First-principles data

Q: What does DFT (r2SCAN) give for TaNb2Pt3Al6 in Cmmm?
A: The mean interatomic distance between tantalum and its 12 nearest neighbouring atoms is 2.878 Å.